First-principles data

CsCl-type AlRu / rSCAN / density of states within about 0.4 eV of the Fermi level 0.743 states/eV per atom
CdPbZr6 (space group P4/nmm), 2 + 2 superlattice / MS1 / density of states within about 0.4 eV of the Fermi level 0.971 states/eV per atom